Calculated properties

Formula	Space group	System	Functional	Remark	Result
HfVO₄	Pc	-	DFT (PBE)	without LO-TO splitting	ω_max(Γ) 718 cm⁻¹
GaAlO₃(0001)	R3̄	17.9 Å thick layer	DFT (r2SCAN)	doubtful: it includes the strain energy of another functional's geometry	E_surf 1.19 J m⁻²
RbGaF4	I-4m2	(100) surface, 3.7 Å film	DFT (PBE)	-	electron affinity χ 2.97 eV
ordered Ta₀.₆Nb₀.₄C	C2/m	neutral nitrogen interstitial (Nᵢ), 30-atom host supercell, chemical potentials taken from the elemental phases	DFT (PBE)	doubtful: it includes the strain energy of another functional's geometry	energy of formation 4.23 eV
Fe₂PtNi(010)	C2/m	5.4 Å thick layer	DFT (PBE)	-	E_surf 2.01 J m⁻²
SnP2S6	R3	sheet, 1 layer	PBE+D3(BJ)	-	⟨dNN⟩ 2.095 Å; z_max − z_min of the atomic positions 3.323 Å; unit cell dimension a 6.010 Å
Mg₃ZnGe₂Si₂N₈	P1	-	PET-OMat-S (machine-learned potential)	-	formation energy -0.83 eV atom⁻¹
ThRh2Si2	I4/mmm	Bi substituting for Si, 1 in 10	DFT (r2SCAN)	-	unit cell dimension a 4.153 Å; c-axis lattice parameter 10.25 Å; ⟨dNN⟩ (dopant site, 5-fold coordination) 2.699 Å; relative variation of the volume per atom 3.638 %